DFT results

PdAsS [Pca21]
functional: r2SCAN
L* value: 73
a*: 4
b* coordinate in CIELAB colour space: 3
CIELAB chroma: 5

Mg4As3 [I-43d]
functional: r2SCAN
L* value: 61
a*: -4
b* coordinate in CIELAB colour space: -12
CIELAB chroma: 13

Ni3Cu [I4/mmm]
functional: r2SCAN
L* value: 85
a*: 2
b* coordinate in CIELAB colour space: 3
CIELAB chroma: 4

CoNi6Al [P4/mmm]
functional: r2SCAN
L* value: 85
a*: -1
b* coordinate in CIELAB colour space: 2
CIELAB chroma: 2

Sr3Sn4Sb [I4/mcm]
functional: r2SCAN
L* value: 77
a*: 1
b* coordinate in CIELAB colour space: 4
CIELAB chroma: 4

VRhGa2 [Fm-3m]
functional: r2SCAN
L* value: 72
a*: -5
b* coordinate in CIELAB colour space: 1
CIELAB chroma: 5

Ag5MgS4 [Immm]
functional: r2SCAN
L* value: 52
a*: -2
b* coordinate in CIELAB colour space: -8
CIELAB chroma: 8

Mg3Au2Sn [P4/mmm]
functional: r2SCAN
L* value: 93
a*: 3
b* coordinate in CIELAB colour space: 1
CIELAB chroma: 3

PrNiGe3 [Cmmm]
functional: r2SCAN
L* value: 77
a*: -1
b* coordinate in CIELAB colour space: 4
CIELAB chroma: 4

NiCuGaAl [F-43m]
functional: r2SCAN
L* value: 81
a*: -1
b* coordinate in CIELAB colour space: -2
CIELAB chroma: 3

Ca2Mg3Rh2 [C2/m]
functional: r2SCAN
L* value: 79
a*: 2
b* coordinate in CIELAB colour space: 4
CIELAB chroma: 5

LaPdGa4 [Cmcm]
functional: r2SCAN
L* value: 85
a*: 0.00
b* coordinate in CIELAB colour space: 3
CIELAB chroma: 3

Nb4C2AsS [P-6m2]
functional: r2SCAN
L* value: 78
a*: 2
b* coordinate in CIELAB colour space: 10
CIELAB chroma: 10

Zr3NiRhPtAl3 [P-6]
functional: r2SCAN
L* value: 80
a*: -3
b* coordinate in CIELAB colour space: 5
CIELAB chroma: 6

HfZrBiAs [P-3m1]
functional: r2SCAN
L* value: 73
a*: 2
b* coordinate in CIELAB colour space: -4
CIELAB chroma: 5

CrPt2Zn [I4/mmm]
functional: r2SCAN
L* value: 85
a*: 0.00
b* coordinate in CIELAB colour space: 5
CIELAB chroma: 5

LaNiIn4 [Cmcm]
functional: r2SCAN
L* value: 81
a*: 2
b* coordinate in CIELAB colour space: 1
CIELAB chroma: 2

SrPtAuAl2 [P4/nmm]
functional: r2SCAN
L* value: 87
a*: 0.00
b* coordinate in CIELAB colour space: 4
CIELAB chroma: 4

Ta2NiTe6 [C2/m]
functional: r²SCAN+rVV10
L* value: 69
a*: 3
b* coordinate in CIELAB colour space: 3
CIELAB chroma: 4

CuZnSb2 [P-3m1]
functional: r2SCAN
L* value: 85
a*: 4
b* coordinate in CIELAB colour space: 1
CIELAB chroma: 4

Mg3PdPt2Ga3 [P-62m]
functional: r2SCAN
L* value: 89
a*: -2
b* coordinate in CIELAB colour space: 6
CIELAB chroma: 6

La2Pd3AlGe4 [P-4m2]
functional: r2SCAN
L* value: 75
a*: -4
b* coordinate in CIELAB colour space: 0.00
CIELAB chroma: 4

ZrNb2Ga2 [P4/mbm]
functional: r2SCAN
L* value: 74
a*: 0.00
b* coordinate in CIELAB colour space: 1
CIELAB chroma: 1

Sc3Ru3GeSi2 [P-62m]
functional: r2SCAN
L* value: 75
a*: 5
b* coordinate in CIELAB colour space: -1
CIELAB chroma: 5

TaN [P-62m]
functional: r2SCAN
L* value: 71
a*: 1
b* coordinate in CIELAB colour space: -3
CIELAB chroma: 3

Ca3AgAl8 [R3m]
functional: r2SCAN
L* value: 83
a*: 1
b* coordinate in CIELAB colour space: -1
CIELAB chroma: 1

Sr3In4Bi4 [Immm]
functional: r²SCAN+rVV10
L* value: 78
a*: 1
b* coordinate in CIELAB colour space: -3
CIELAB chroma: 3

Ba6PSe2Br3 [C2/m]
functional: r²SCAN+rVV10
L* value: 38
a*: -13
b* coordinate in CIELAB colour space: -7
CIELAB chroma: 15

CaRuAsF [P4/nmm]
functional: r2SCAN
L* value: 74
a*: -8
b* coordinate in CIELAB colour space: 9
CIELAB chroma: 12

ScMgSn2 [I4/mmm]
functional: r2SCAN
L* value: 83
a*: 2
b* coordinate in CIELAB colour space: -4
CIELAB chroma: 4

Pd2AgBi2 [Immm]
functional: r2SCAN
L* value: 81
a*: 2
b* coordinate in CIELAB colour space: 4
CIELAB chroma: 5

VFe2Pd [P4/mmm]
functional: r2SCAN
L* value: 83
a*: 1
b* coordinate in CIELAB colour space: -5
CIELAB chroma: 5